a collision-limit estimate on ωB97M(2)//PBE0-D3(BJ) with Lindemann falloff run on gas-phase reaction NbH3Cp2 → NbHCp2 + H2 (remark: not checked against measurements; the products need a change of spin) finished: log10 of an upper bound on the rate constant in s⁻¹ (300 °C, in 100 Pa of N2) = 6.4
a collision-limit estimate on PBE0-D3(BJ) with Lindemann falloff run on gas-phase reaction N2H4 → 2 NH2 (remark: not checked against measurements) finished: log10 of an upper bound on the rate constant in s⁻¹ (300 °C, in 100 Pa of N2) = -11.1
a collision-limit estimate on CCSD(T)//PBE0-D3(BJ) with Lindemann falloff run on gas-phase reaction vtms → Si(CH3)2(CHCH2) + CH3, vtms: vinyltrimethylsilane, SiC5H12 (remark: not checked against measurements) finished: log10 of an upper bound on the rate constant in s⁻¹ (300 °C, in 100 Pa of N2) = -15.4
a collision-limit estimate on PBE0-D3(BJ) with Lindemann falloff run on the gas-phase reaction HI → H + I (remark: not checked against measurements) finished: log10 of an upper bound on the rate constant in s⁻¹ (300 °C, in 100 Pa of N2) = -18.9
a collision-limit estimate on ωB97M-V//PBE0-D3(BJ) with Lindemann falloff run on gas-phase reaction Co(EtCp)2 → Co(EtCp) + EtCp (remark: not checked against measurements; a ground state's spin is unsure) finished: log10 of an upper bound on the rate constant in s⁻¹ (300 °C, in 100 Pa of N2) = -10.7
a collision-limit estimate on r2SCAN-D4//PBE0-D3(BJ) with Lindemann falloff run on gas-phase reaction Al(CH3)I2 → Al(CH3)I + I (remark: not checked against measurements) finished: log10 of an upper bound on the rate constant in s⁻¹ (300 °C, in 100 Pa of N2) = -13.1
a collision-limit estimate on CCSD(T)//PBE0-D3(BJ) with Lindemann falloff run on gas-phase reaction MoOF4 → MoF4 + O (remark: not checked against measurements) finished: log10 of an upper bound on the rate constant in s⁻¹ (300 °C, in 100 Pa of N2) = -33.7
a collision-limit estimate on ωB97M(2)//PBE0-D3(BJ) with Lindemann falloff run on gas-phase reaction SiH3F → SiH2F + H (remark: not checked against measurements) finished: log10 of an upper bound on the rate constant in s⁻¹ (300 °C, in 100 Pa of N2) = -21.9
a collision-limit estimate on ωB97M-V//PBE0-D3(BJ) with Lindemann falloff run on gas-phase reaction Al(N(CH3)2)2(Me-amd) → Al(N(CH3)2)2 + Me-amd, Me-amd: N,N'-dimethylacetamidinate (remark: not checked against measurements) finished: log10 of an upper bound on the rate constant in s⁻¹ (300 °C, in 100 Pa of N2) = -25.3
a collision-limit estimate on ωB97M-V//PBE0-D3(BJ) with Lindemann falloff run on gas-phase reaction Al(C2H5)2(MeCp) → Al(C2H5)(MeCp) + C2H5 (remark: not checked against measurements) finished: log10 of an upper bound on the rate constant in s⁻¹ (300 °C, in 100 Pa of N2) = -7.7
a collision-limit estimate on CCSD(T)//PBE0-D3(BJ) with Lindemann falloff run on gas-phase reaction iPr-dad → CH3CH(CH3)NCHCHNCHCH3 + CH3, iPr-dad: 1,4-diisopropyl-1,4-diazabutadiene (remark: not checked against measurements) finished: log10 of an upper bound on the rate constant in s⁻¹ (300 °C, in 100 Pa of N2) = -7.5
a collision-limit estimate on ωB97M(2)//PBE0-D3(BJ) with Lindemann falloff run on gas-phase reaction Al(CH3CH(CH2)CH3)2(iPr-amd) → Al(CH3CH(CH2)CH3)2 + iPr-amd, iPr-amd: N,N'-diisopropylacetamidinate (remark: not checked against measurements) finished: log10 of an upper bound on the rate constant in s⁻¹ (300 °C, in 100 Pa of N2) = -25.8